{"compound": "Rb2K2V2O7", "space_group": "C2/m", "method": "r2SCAN", "occupation n_4p per Rb atom": 6.0, "VBM-referenced center of mass of the occupied Rb 4p partial DOS [eV]": -8.80, "occupation n_3p per K atom": 6.0, "VBM-referenced center of mass of the occupied K 3p partial DOS [eV]": -11.87, "occupation n_3d per V atom": 3.0, "VBM-referenced center of mass of the occupied V 3d partial DOS [eV]": -2.63}
{"compound": "Y2Rh3Ga5", "space_group": "Ibam", "method": "r2SCAN", "occupation n_4p per Ga atom": 2.1, "barycentre of the filled part of the Ga 4p band referenced to the Fermi energy [eV]": -3.11}
{"compound": "Nb2V4Zn3N3", "space_group": "C2/c", "method": "r2SCAN", "occupation n_4d per Nb atom": 4.2, "barycentre of the filled part of the Nb 4d band referenced to the Fermi energy [eV]": -2.75, "occupation n_3d per V atom": 3.8, "barycentre of the filled part of the V 3d band referenced to the Fermi energy [eV]": -2.66, "occupation n_3d per Zn atom": 9.9, "barycentre of the filled part of the Zn 3d band referenced to the Fermi energy [eV]": -7.47}
{"compound": "Sc2Ni6Ga", "space_group": "C2/m", "method": "r2SCAN", "occupation n_3d per Sc atom": 1.9, "barycentre of the filled part of the Sc 3d band referenced to the Fermi energy [eV]": -2.31, "occupation n_3d per Ni atom": 8.9, "barycentre of the filled part of the Ni 3d band referenced to the Fermi energy [eV]": -1.96, "occupation n_4s per Ga atom": 1.3, "barycentre of the filled part of the Ga 4s band referenced to the Fermi energy [eV]": -7.60}
{"compound": "Cu2SnO3", "space_group": "Imm2", "method": "r2SCAN", "occupation n_3d per Cu atom": 9.7, "barycentre of the filled part of the Cu 3d band referenced to the Fermi energy [eV]": -1.55, "occupation n_5s per Sn atom": 0.8, "barycentre of the filled part of the Sn 5s band referenced to the Fermi energy [eV]": -8.17, "occupation n_5p per Sn atom": 1.0, "barycentre of the filled part of the Sn 5p band referenced to the Fermi energy [eV]": -6.28}
{"compound": "ZrAu5Zn4", "space_group": "P4/mmm", "method": "r2SCAN", "occupation n_4d per Zr atom": 3.2, "barycentre of the filled part of the Zr 4d band referenced to the Fermi energy [eV]": -2.35, "occupation n_5d per Au atom": 9.7, "barycentre of the filled part of the Au 5d band referenced to the Fermi energy [eV]": -5.11, "occupation n_3d per Zn atom": 10, "barycentre of the filled part of the Zn 3d band referenced to the Fermi energy [eV]": -7.87}
{"compound": "Zr6ON2", "space_group": "Pnnm", "method": "r2SCAN", "occupation n_4d per Zr atom": 2.8, "barycentre of the filled part of the Zr 4d band referenced to the Fermi energy [eV]": -1.92, "occupation n_2p per O atom": 4.8, "barycentre of the filled part of the O 2p band referenced to the Fermi energy [eV]": -6.94, "occupation n_2p per N atom": 4.1, "barycentre of the filled part of the N 2p band referenced to the Fermi energy [eV]": -4.78}
{"compound": "CsEuAt3", "space_group": "Cmcm", "method": "r²SCAN+rVV10", "occupation n_5p per Cs atom": 6.0, "VBM-referenced center of mass of the occupied Cs 5p partial DOS [eV]": -9.81, "occupation n_5d per Eu atom": 1.3, "VBM-referenced center of mass of the occupied Eu 5d partial DOS [eV]": -4.78, "occupation n_4f per Eu atom": 7.0, "VBM-referenced center of mass of the occupied Eu 4f partial DOS [eV]": -0.07}